PtAg3 (Pm-3m)
functional: SCAN
DOS near E_F (about ±0.4 eV): 0.323 states/eV per atom

CaMgAuIn, (110) film, about 12 Å thick (on the ordered crystal's own axes), with Zn for the outermost In
functional: optB88-vdW
work function: 4.00 eV